DFT results

Within r2SCAN+rVV10, the reaction Ru(chd)(CO)3 → C9H7O3Ru* + H* (by C-H scission; Ru(chd)(CO)3 = tricarbonyl(1,3-cyclohexadiene)ruthenium) at a full inhibitor layer of (dimethylamino)trimethylsilane (bound by SiMe3(NMe2) → SiC5H14N* + ½ H2; 1.9 per nm²) on pristine Ru(0001) (supercell area of 1.57 nm²) (remark: the inhibitors move aside, over an unknown barrier) is found to have a partial charge of the reacting Ru atom at the transition state from Bader analysis of 0.02 e, a partial charge of the reacting C atom at the transition state from Bader analysis of -0.23 e and a partial charge of the reacting H atom at the transition state from Bader analysis of 0.01 e.